Calculated properties

We ran r2SCAN+rVV10 on Sn3Se4TeS (Cm) and found that its computed Eg (direct) is 0.999 eV.
We ran HSE on Sr5SSe4 (I4/mmm) (at 3 GPa) and found that its computed Eg (direct) is 3.042 eV.